tetragonal Ti2CaBaO6 (space group P4mm) | rigid-ion Morse (force field) (remark: doubtful) | volume per atom 12.1 Å³/atom